DFT results

rVV10 predicts that Ti3PtSe8 (P-3m1, trigonal) has a lowest Γ-point phonon frequency excluding acoustic modes (imaginary reported as negative) of 18.65 cm⁻¹. HSE06 gives Cd2AgZn (Pm, monoclinic) an average volume per atom of 18.9 Å³/atom. r²SCAN-L predicts that V2NiSi2 (P4/mbm, tetragonal) has an average volume per atom of 12.5 Å³/atom. GLLB-SC predicts that Y2C3N6 (C2/m) (-1.5% biaxial strain in the (001) plane) has a calculated Eg^dir of 5.024 eV.